We ran HSE06 hybrid DFT on CsYSSe (R3m, No. 160) (on the lattice of CsScSSe) and found that its theoretical energy band gap is 2.52 eV.
We ran r2SCAN meta-GGA on CsAg2Bi (Pmmn, No. 59) and found that its average volume per atom is 34.6 A^3/atom.